First-principles data

crystal & case & functional & remark & Cl–Si bond distance in the adsorbate [Å] & Si–H bond distance in the adsorbate [Å] \\
\hline
SiH2Cl2* on Mo3Si(110) (Si-terminated) with 5.9 I per nm² pre-adsorbed & 1.35 nm² cell & rev-vdW-DF2 & an adsorbed state may be short-lived & 2.06 & 1.48 \\